compound & symmetry & system & expt. & theory & remark & result \\
\hline
beta-Si$_{3}$N$_{4}$ & - & O–vacancy complex ($\mathrm{O_{N}}$–$\mathrm{V_{N}}$), charge -1, spin 1/2, on the N site with 3 Si at a mean 1.73 Å and the N site with 3 Si at a mean 1.74 Å, about Cs symmetry, nucleus: N with 3 Si at 1.68 to 1.73 Å, 3.23 Å from the atom with the most spin, mean of 2 alike & - & DD-PBE0 on HSE06 geometries & - & isotropic hyperfine parameter A$_{iso}$ of ¹⁴N 1.78 MHz; nitrogen-14 anisotropic hyperfine parameter (A∥ − a)/2 0.23 MHz; ¹⁴N NQCC -1.81 MHz; atomic spin population (Voronoi partitioning) 0.004 electrons \\
the aqueous cleavage of the Si-Cl bond of SiCl(OH)2-Cl by OH⁻ & - & 3 further explicit waters, etchant at 1 mol/L, an alternative to the lowest path found, associative path & - & LC-ωPBE-D3(BJ)/SMD//B3LYP-D4 & this method missed its lab check & Gibbs free energy of activation ΔG‡ at 25 °C for the greatest climb from the reactants or any previously reached minimum 54.9 kJ/mol \\
4H-SiC & P6$_{3}$mc & P–H complex ($\mathrm{P_{Si}}$–$\mathrm{H_{i}}$), Si(h) site, total magnetization 0 μ_B (q = +2) and 1 μ_B (q = +1), metastable structure at q = +2 & - & HISS & one charge is never the lowest (negative U); the pair isn't bound at some charges; this method missed its lab check & charge-state transition level (2+/+) referenced to the VBM 1.93 eV; charge-state transition level (2+/+) under the CBM 1.75 eV \\
monoclinic HfO$_{2}$ & P2$_{1}$/c & Au-for-Hf substitution ($\mathrm{Au_{Hf}}$), charge -2, spin 1/2, about C1 symmetry, nucleus: Hf with 7 O at 1.99 to 2.27 Å, 3.66 Å from the atom with the most spin & - & PBEsol on HSE06 geometries & hardly checked against measurements for such a metal; the isotropic part lacks core polarization & isotropic hyperfine coupling constant of ¹⁷⁷Hf 10.9 MHz; dipolar ¹⁷⁷Hf hyperfine coupling constant T (A∥ = a$_{iso}$ + 2T) 0.85 MHz \\
GaMe3 adsorbed on bare wurtzite ZnO(10-10) & - & molecular adsorption, coverage 0.75 nm⁻² & - & r2SCAN+rVV10 & not checked against measurements; partly dissociated, with a bond stretched by over 18% & energy of adsorption, negative when adsorption is favorable -1.77 eV \\
Σ = 3 asymmetrical [1$\bar{1}$0] tilt boundary (552)/(112) in b.c.c. iron & - & - & - & r2SCAN & not checked against measurements; r2SCAN probably overstates its magnetism & reversible work of separation into plain, relaxed crystal faces 3.99 J/m2 \\
gaseous Ru(allyl) & - & name: (allyl)ruthenium & - & ωB97M-V//ωB97X-D3(BJ) & not checked against measurements; spin-contaminated; lacks the spin-orbit correction & vertical electron affinity (VEA) 0.27 eV \\
near-interfacial V_O defect containing 2 added H atoms, a-Al$_{2}$O$_{3}$ on a-InGaZnO$_{4}$ & - & in the amorphous Al$_{2}$O$_{3}$, 1.4 Å away from interface 2 & - & HISS & one site in one model; not checked against measurements & total energy gain from adding 2 free H atoms, charge state 0 throughout 5.06 eV \\
substitutional S on the Al site at the NiAl(110)/Ru(0001) coincidence interface & - & area per solute 0.93 nm², surface cell ratio 8:15, relative rotation 30°, residual Ru strain -0.2% / -2.2% & - & RPBE & the same calculation in r2SCAN missed its lab check; an idealized interface, with no sites tried inside the Ru; the conductor would break within itself first & Rice-Wang embrittlement energy per solute atom, signed negative for embrittlers and positive for cohesion enhancers, solute ending up on the NiAl fracture surface -1.20 eV \\
rhombohedral Al$_{5}$Mo & R$\bar{3}$c & V_AlV_Mo & - & PBEsol & the same calculation in r2SCAN missed its lab check on diffusion in compounds; a lower path may exist & migration barrier perpendicular to the c axis 3.56 eV; activation enthalpy of diffusion perpendicular to c, ΔH$_{f}$ + ΔH$_{m}$, at stoichiometry and 300 °C 5.62 eV \\
tetragonal CuAl$_{2}$ & I4/mcm & - & formation enthalpy -9.75 kcal/mol (298 K) & RPBE on rescaled r2SCAN geometries & - & heat of formation -0.15 eV atom⁻¹ \\
tetragonal LaNi$_{2}$Si$_{2}$ & I4/mmm & structure optimized with r2SCAN & - & PBEsol + Boltzmann transport with a constant relaxation time & the same calculation in r2SCAN missed its lab check on Hall coefficients for a constant mean free path & initial slope dρ_H/dB of the ordinary Hall resistivity for B ∥ a at 295 K (negative if electron-like) 1.67 ×10⁻¹⁰ m³/C; ordinary part of the weak-field Hall coefficient at 295 K for H//c (R$_{H}$ < 0 if electron-like) -1.83 ×10⁻¹⁰ m³/C; directional mean of the ordinary Hall coefficient for ω$_{cτ}$ ≪ 1 at 295 K (R$_{H}$ < 0 for electrons) 0.504 ×10⁻¹⁰ m³/C \\
one Mg atom on free-standing pristine hexagonal bilayer SiO2 & - & - & - & r2SCAN+rVV10 & not checked against measurements & energy barrier for passing through the monolayer from the landing site 1.32 eV \\
the gas-phase ion-pair formation e⁻ + Ir(C5Me5)(CO) → Ir(CO)⁻ + C5Me5⁺ + e⁻ & - & - & - & B2GP-PLYP-D3(BJ)//ωB97X-D3(BJ) & not checked against measurements; a ground state's spin is unsure & thermochemical threshold E$_{th}$(0 K) 8.75 eV \\
Mo (110), bare & - & reaction [C4H9O3P]H* + MoOCl4 → [C4H9O3P]MoOCl3* + HCl at a full inhibitor layer of butylphosphonic acid (bound by BuPO3H2 → PC4H10O3* + ½ H2; 5.9 per nm²), lateral cell area 1.54 nm², under 10 Pa of gas & - & transition-state theory on r2SCAN+rVV10 & not checked against measurements; each molecule is taken to wait as the bound ion; from a constrained structure, not a true saddle; its electronic state is in doubt; the adsorbed precursor is ionized, so this holds only at about one per cell; the final products' energy is unknown; with estimated vibrations & lg(r$_{net}$ / s⁻¹) per site, competing pathways excluded, T = 250 °C -36.5; lg(r$_{net}$ / s⁻¹) per site, competing pathways excluded, T = 400 °C -25.7; lg(r$_{net}$ / s⁻¹) per site, competing pathways excluded, T = 550 °C -20.2 \\
gaseous CH3NHC(CH3)NCH2 & - & - & - & ωB97M-V//ωB97X-D3(BJ) & not checked against measurements & AIE 5.62 eV \\
a single W adatom on one layer of pseudomorphic Re on Ru(0001) & - & - & - & r2SCAN+rVV10 & this method missed its lab check on metal adatoms; the added element's arrangement is assumed & atomic adsorption energy with respect to the isolated atom (negative means binding) -6.843 eV \\
an extra Cl atom in amorphous Ti35Si22N43 & - & in one cell, at the highest saddle of the easiest endless path, with nearby atoms Ti 2.28, Si 2.48, Ti 2.53, N 2.55, N 2.60, Ti 2.63, Ti 2.68 Å away, without zero-point energy & - & PBEsol on rescaled r2SCAN geometries & not checked against measurements; for H in metallic glasses such barriers are mostly above the measured ones; a learned potential made the glass & activation energy of permeability (per atom, from Cl$_{2}$ gas) 1.69 eV \\
cubic PtAl & P2$_{1}$3 & free-standing (111) nanofilm (thickness 1.13 nm), asymmetric slab of 16 atomic layers, Pt-terminated top surface cut 0.87 Å above the next Al layer, T = 300 K, transport along [1$\bar{2}$1] & - & PBEsol on rescaled r2SCAN geometries & not checked against measurements & ballistic Landauer conductance per width 3.19 G₀/nm; G$_{ballistic}$/A 0.220 ×10¹⁵ S/m²; Sharvin conductance per unit area relative to the bulk value 1.06; conductivity relative to bulk at the same constant relaxation time 0.574 \\
gaseous [FeI2]2 & - & - & - & ωB97M-V//PBE0-D3(BJ) & spin-contaminated; a ground state's spin is unsure & energy of the nonet relative to the singlet 10 kJ/mol \\
porous organosilicate glass (SiCOH) with two methyl groups to three Si (modelled as Si27C18O45H54) & - & one Kr atom, at one cell's bottleneck, centred 2.49 Å from the nearest atom of the undisturbed glass, closest contact Kr to H 2.95 Å & - & PBE0-D3(BJ) on r2SCAN+rVV10 geometries & not checked against measurements; the glass is a bond-switching model & bottleneck energy of the easiest permeation path through the glass, relative to the permeant in vacuum -0.12 eV; percolation barrier for diffusion through the glass, measured from the deepest site 0.12 eV \\
non-resonant production of the Sn⁺/I⁻ ion pair by electron impact on gaseous SnI & - & - & - & r2SCAN-D4//ωB97X-D3(BJ) & not checked against measurements & thermochemical threshold E$_{th}$(0 K) 7.11 eV \\
wurtzite-structure GaN containing 16.7 at.% zinc and 16.7 at.% hafnium relative to total cations & - & fully relaxed, single Ga$_{32}$Zn$_{8}$Hf$_{8}$N$_{48}$ SQS & - & r2SCAN+rVV10 & - & effective coordination number of Ga 3.9; mean bond length at Ga sites 1.951 Å; effective coordination number of Zn 3.9; mean bond length at Zn sites 2.034 Å; effective coordination number of Hf 4.0; mean bond length at Hf sites 2.043 Å \\
SiMe3Cl adsorbed on Si0.5Ge0.5(100)-(2×1), with one Cl on each dimer atom & - & molecular adsorption, coverage 0.82 nm⁻² & - & RPBE-D3//r2SCAN+rVV10 & not checked against measurements; one random arrangement of the alloy & energy of adsorption, negative when adsorption is favorable -0.30 eV \\
interstitial O$_{2}$ molecule in amorphous In-Ga-Zn oxide (In:Ga:Zn = 4:1:1) & - & at a site next to a void, relaxing in charge state 0 to triplet O$_{2}$ with one O–In bond of 2.49 Å and the other O not bonded to any metal & - & r2SCAN & a learned potential made the glass; not checked against measurements, and a related check on crystals missed; one site in one model & charge-state transition level (0/2-) under the CBM 0.36 eV \\
p(2×2)-O/Ir(111) (0.25 ML, fcc hollow) & - & N atom (bonded to 2 H, and to 2 Ir of the surface) of intact adsorbed NH2, adsorbate coverage of 0.98 per nm² & - & RPBE ΔSCF on r2SCAN+rVV10 geometries & not checked against measurements & N 1s chemical shift from nitrogen bonded to 3 H in the free NH$_{3}$ molecule, vacuum-referenced by adding the adsorbate-free surface's work function -1.55 eV \\
polar orthorhombic (Pca21) Hf0.5Zr0.5O2 with Sn on 6.25% of the cation sites and uncompensated vacancies on 1.56% of the O sites & - & stress-free, one quasi-random Hf15Zr15Sn2O63 cell, uniform polarization reversal through the tetragonal structure & - & LDA & the same calculation in r2SCAN+rVV10 missed its lab check; real films switch at far lower fields & E$_{c}$,int from the path's maximum slope, forward direction 11.7 MV/cm; homogeneous-switching coercive field from the path's steepest slope, backward 7.6 MV/cm \\
orthorhombic Y$_{2}$Ir$_{3}$Ge$_{5}$ & Ibam & after r2SCAN structural relaxation, unit cell with c < a < b & - & PBEsol & - & G/A (ballistic) across (111) 0.255 ×10¹⁵ S/m² \\
the second transition state in the aqueous cleavage of the Si-N bond of Si(CH3)(NH2)2-NHSiH3 (a cluster model of SiCN) by HF2⁻ & - & 3 further explicit waters, etchant at 1 mol/L, associative path; at this point: 2 H transfers & - & B3LYP-D4/C-PCM & - & length of the Si–N bond to the leaving group 1.860 Å; modulus of the imaginary frequency ω$_{i}$ 882 1/cm \\
substitutional nitrogen impurity (N_O) in amorphous In-Ga-Zn-O of composition In:Ga:Zn = 4:2:3 & - & O site, d(In–O) = 2.05, 2.10, 2.11 Å in the defect-free cell & - & HISS & a learned potential made the glass; not checked against measurements, and a related check on crystals missed; one site in one model & reaction energy E$_{r}$ for occupying the vacant O site from ½N$_{2}$ (charge state going from 0 to -1, electron chemical potential at the CBM, negative if downhill) 0.81 eV; reaction energy E$_{r}$ for occupying the vacant O site from ½N$_{2}$ (charge state going from +2 to -1, electron chemical potential at the CBM, negative if downhill) -0.51 eV \\
layered hexagonal (held flat) Al0.75Sc0.25N with Ti on 18.8% of the cation sites and compensating vacancies on 6.25% of the cation sites & - & stress-free, one quasi-random Al24Sc12Ti9N48 cell & - & HSE06 on r2SCAN+rVV10 geometries & this method missed its lab check & calculated electronic band gap (counting any defect levels) 2.24 eV \\
CNMe adsorbed on α-cristobalite SiO2(101) with 4.9 single silanols per nm² & - & molecular adsorption, coverage 0.61 nm⁻² & - & HSE06-D3//r2SCAN+rVV10 & the same calculation in r2SCAN+rVV10 missed its lab check & energy of adsorption, negative when adsorption is favorable -0.71 eV \\